monoclinic ZrO$_{2}$ [#14], Sr–vacancy defect pair ($\mathrm{Sr_{Zr}}$–$\mathrm{V_{O}}$), charge +1, spin 1/2, on the O site with 3 Zr at a mean 2.09 Å, about C1 symmetry, nucleus: Zr with 7 O at 2.04 to 2.19 Å, 2.17 Å from the atom with the most spin | HSE06 (remark: this charge is never the stable one; the isotropic part lacks core polarization) | ⁹¹Zr dipolar hyperfine term T (A∥ = a$_{iso}$ + 2T): -0.76 MHz
ordered Hf$_{0.5}$Zr$_{0.5}$O$_{2}$ [#7], F–N defect pair ($\mathrm{F_{O}}$–$\mathrm{N_{O}}$), polar orthorhombic phase, Hf and Zr in alternate (001) planes, charge +1, spin 1/2, on the O site with 1 Hf and 2 Zr at a mean 2.11 Å and the O site with 2 Hf and 1 Zr at a mean 2.11 Å, about C1 symmetry, nucleus: Zr with 6 O at 2.03 to 2.30 Å and 1 N at 2.22 Å, 2.22 Å from the atom with the most spin | DD-PBE0 on HSE06 geometries (remark: this charge is never the stable one; the isotropic part lacks core polarization) | ⁹¹Zr dipolar hyperfine term T (A∥ = a$_{iso}$ + 2T): -0.61 MHz